Computed values

Q: What does RPBE on rescaled r²SCAN geometries give for cleavage through a sheet of Fe on Ir sites in the (111) plane of Ir [Fm-3m] (3.91 Fe per nm² or 1 per 4 primitive cells of the plane, neutral cell, cut between atomic planes 2.22 Å apart) (remark: not checked against measurements)?
A: The change in work of separation per Fe solute atom vs. the undoped crystal, without surface relaxation is 0.13 eV, the maximum traction under rigid separation (estimated at the r2SCAN peak-traction opening) is 36.5 GPa and the peak traction change Δσ_max/σ_max,0 relative to the pure crystal (estimated at the r²SCAN peak opening) is -2.3 %.